Calculated properties

Ba2Ag3Se2S2 in I4/mmm by LDA -> electronic DOS in a window of about ±0.2 eV centered on the Fermi energy 0.252 states/eV per atom
ScAgHfSe4 in Imma by GGA-PBEsol -> heat of formation -1.19 eV per atom
beta′-TaRu, ε_biax = -0.5% in the (100) plane by TPSS -> electronic DOS in a window of about ±0.2 eV centered on the Fermi energy 0.997 states/eV per atom, mean carrier speed at the Fermi energy 4.845 10⁵ m/s, elastic strain energy 1.044 meV per atom, average in-plane normal stress (+ tensile, − compressive) -1.881 GPa
Mn3Co2IrSi6 in C2/m by r²SCAN -> atomic volume 10.9 Å^3/atom